At the AM05 level, Nb3CrC4 [Pm-3m] shows a density of states within about 0.2 eV of the Fermi level of 0.368 states/eV per atom, a spin polarisation near the Fermi level of 4.21 % and a largest spin moment on one atom of 2.034 μB.

According to DFT-LDA, Al3NiPtRh [P3m1] (under biaxial strain of -1.5% in the (0001) plane) has a density of states within about 0.2 eV of the Fermi level of 0.504 states/eV per atom.

According to DFT (PBEsol), ordered Mg0.5Zn1.5Ni [P6/mmm] (with the lattice vectors of MgPd2Zn3) has a density of states within about 0.2 eV of the Fermi level of 0.460 states/eV per atom and a largest spin moment on one atom of 0.000 μB.

According to HSEsol, HfNbTa2N4 [Pmm2] has a density of states within about 0.2 eV of the Fermi level of 0.340 states/eV per atom.

At the LDA (VWN) level, SnGe4C [P3m1] shows a density of states within about 0.2 eV of the Fermi level of 0.177 states/eV per atom.

According to DFT (PBEsol), ZnCo2Nb [Fm-3m] has a density of states within about 0.2 eV of the Fermi level of 0.660 states/eV per atom, a mean Fermi velocity of 2.300 10⁵ m/s, a spin polarisation near the Fermi level of 55.65 % and a largest spin moment on one atom of 0.538 μB.

At the mBEEF level, TiTaB4 [P6/mmm] shows a density of states within about 0.2 eV of the Fermi level of 0.226 states/eV per atom.

According to r2SCAN meta-GGA, Al2Pt2Rh [P-3m1] has a density of states within about 0.2 eV of the Fermi level of 0.210 states/eV per atom.